crystal; case; method; remark; ⁷¹Ga QCC (C_Q) [MHz]
InGaZnO4 (amorphous, low density, 5.53 g/cm³); "Ga atom (bonded to 4 O; 3.64 Å from the defect) at an O vacancy holding two H (charge +2; as one H on metal and a hydroxyl; the missing O was bonded to 2 In and 2 Zn; nearest metals In at 1.9 Å, In at 2.1 Å, Zn at 2.4 Å, Zn at 3.1 Å and Ga at 3.6 Å)"; LAK on r2SCAN geometries; "such values missed their lab check; a learned potential made the glass"; -24.1